Simulation summary

compound	space group	theory	computed band gap [eV]
Sr2SbBr	R-3m	HSE06	1.6
AgIn2S3I	Cm	DD-r²SCANH with spin-orbit coupling	2.1
ScInS2	R-3m	DD-r²SCANH with spin-orbit coupling	1.0
TlLuTe2	R-3m	r²SCAN+rVV10	0.7